Computed values

[GFN1-xTB (tight binding)] titanium dioxide(B) (space group C2/m), biaxially strained by -1.6% in the (001) plane: strain energy per atom = 5.308 meV per atom, mean in-plane stress (negative in compression) = -5.160 GPa
[MACE-MPA-0 (machine-learned potential)] Co3 Ni2 Si10 (space group C2/m), -1.5% strain applied along the [010] axis: strain energy per atom = 1.780 meV per atom, uniaxial stress (tension positive) = -2.829 GPa